Calculated properties

[HISS] an O vacancy with added H and F near the interface of amorphous HfO2 on amorphous In3GaZn2O8, 0.1 Å into the amorphous HfO2 from interface 1 (remark: one site in one model; shallow levels aren't counted): stable charge state across the a-In3GaZn2O8 band gap = 2 e
[HISS] a-Al2O3/a-In3GaZn2O8 interface with a nearby oxygen vacancy, layer: amorphous Al2O3, distance from interface 2: 4.2 Å, bonded atoms: 3 Al (remark: one site in one model; shallow levels aren't counted; a lower structure may be missing): stable charge state across the a-In3GaZn2O8 band gap = 2 e